Computed values

Y2CO (R-3m), N_O, 1 in 7 by DFT-PBEsol → unit cell dimension a 3.482 Å, cell parameter along the c axis 17.04 Å, ⟨d_NN⟩ (dopant site, 6-fold coordination) 2.448 Å, change in average atomic volume 0.160 %
monoclinic HfO2, N_O (4-fold site), 12.5% N by DFT (r2SCAN) → unit cell dimension a 5.100 Å, b 5.184 Å, cell parameter along the c axis 5.340 Å, ⟨d_NN⟩ (dopant site, 4-fold coordination) 2.253 Å, change in average atomic volume 2.132 %